formula & symmetry & case & method & remark & result & experimental value \\
\hline
Al$_{2}$Sn$_{2}$S$_{5}$ & No. 33 & - & r2SCAN & - & shortest Al–S bond length 2.23 Å; shortest Sn–S bond length 2.63 Å & - \\
Sr3ScRhO6 & R-3c & at 300 K & r2SCAN & - & wavenumber below which modes carry 50% of the heat in a polycrystal with 100 nm grains 99 1/cm; wavenumber below which modes carry 90% of the heat in a polycrystal with 100 nm grains 287 1/cm & - \\
ordered Ba$_{0.5}$Sr$_{0.5}$F$_{2}$ & No. 141 & holes & HSE06 with spin–orbit coupling & The holes are so heavy that they may hop rather than move in bands, which the calculation assumes & Seebeck coefficient at 900 K and a carrier concentration of 1e+18 cm⁻³ 907 μV/K; Seebeck coefficient at 900 K and a carrier concentration of 1e+19 cm⁻³ 709 μV/K; Seebeck coefficient at 900 K and a carrier concentration of 1e+20 cm⁻³ 510 μV/K; Seebeck coefficient at 900 K and a carrier concentration of 1e+21 cm⁻³ 312 μV/K & - \\
CaSeO$_{4}$·2H$_{2}$O & No. 15 & - & r2SCAN+rVV10 & - & enthalpy of formation -1.47 eV per atom & formation enthalpy -407.9 kcal/mol for CaSeO4(H2O)2 (298 K) \\